Simulation summary

Task: estimate the r2SCAN+rVV10 result for ordered Sr0.5Ca0.5Sb2 (space group P-1, #2).
Answer: mean atomic volume 30.4 Å^3/atom